Simulation summary

Experimentally, Fe2O3 (R-3c) has a saturation moment per atom of 0.002 μB (α (hematite), in a saturating field, along perpendicular to [111], weak ferromagnetic moment of canted antiferromagnet).
Task: estimate the PBE result for alpha-Fe2O3.
Answer: net magnetization 2.00 μB per atom

Task: estimate the r2SCAN+rVV10 result for RaBaTe4 [No. 97].
Answer: net magnetization 0.00 μB per atom